{"formula": "double perovskite Ba₂InNbO₆", "xc": "hybrid DFT (HSE06)", "HSE06 Fermi surface complexity factor for electrons": 4.2, "m_e* (HSE06, lightest direction) [m_0]": 2.39, "m_e* (HSE06, heaviest direction) [m_0]": 2.39, "smallest HSE06 direct gap between the first and second conduction bands near the band edge [eV]": 0.00, "assured n-type complexity factor calculated with the HSE06 hybrid functional": 4.2, "assured conduction-band density of states effective mass at the HSE06 level [m_0]": 5.46}